Calculated properties

With r2SCAN+rVV10, we obtain for SnGe17As2 (R3m) a theoretical band gap E_g of 0.0 eV.
With r²SCAN, we obtain for MoO3 (P212121) a shear modulus of 33 GPa and a Young's modulus (Y) of 85 GPa.